Calculated properties

formula, system, theory, remark, "Bader charge on N in the core-hole state, including the charge of the hole [e]", "number of electrons gained by the adsorbate on core-hole formation from Bader analysis, which overestimates the charge transfer"
"O-terminated TiN(111) (1 ML of O on the sites of the next N layer, with H on one third of the O atoms)", "N atom (in C6H16N, which has no bond to the surface; bonded to H and 3 C; donating an H bond to O) of reacted NEt3 (turned into C6H16N (with H from the slab, with no bond to the surface)), adsorbed at an areal density of 1.08/nm²", r2SCAN on r2SCAN+rVV10 geometries, "an idealized termination; other products may be lower; the hole is probably overscreened in this small cell; a charge-transfer final state, so the main line may lie higher", -1.16, 0.49